First-principles data

formula & case & theory & remark & result \\
\hline
GaAlAs2 (P-4m2) with Be on 12.5% of the Ga sites (1.4×10²¹ cm⁻³) & ordered alloy, periodic array of neutral dopants, at the undoped r2SCAN lattice, no spin-orbit coupling & DFT-r2SCAN & not checked against measurements & height of the zone-center valley above the bottom of the conduction band in the pure host 0.074 eV; dopant-induced change in the offset of the zone-center conduction valley from the band edge -0.014 eV; Γ→M conduction valley energy at fraction 0.94 relative to the conduction band edge (undoped host) 0.303 eV; doping-induced change in the separation from the CB minimum of the conduction valley at 0.94 along Γ→M -0.050 eV \\
Ge (Fd-3m) doped with 0.781 at.% substitutional Ti (3.4×10²⁰ cm⁻³) & periodic dopants in the neutral charge state, undoped r2SCAN lattice vectors, spin-orbit effects omitted, bottom of the conduction band taken at L & TASK on r2SCAN geometries & not checked against measurements & height of the zone-center valley above the bottom of the conduction band in the pure host -0.077 eV; dopant-induced change in the offset of the zone-center conduction valley from the band edge 0.009 eV; position of the conduction band's Δ minimum (k = 0.81 ΓX) with respect to E$_{c}$ before doping 0.439 eV; doping-induced change in the Δ-valley energy (k = 0.81 ΓX) relative to the conduction band edge 0.073 eV \\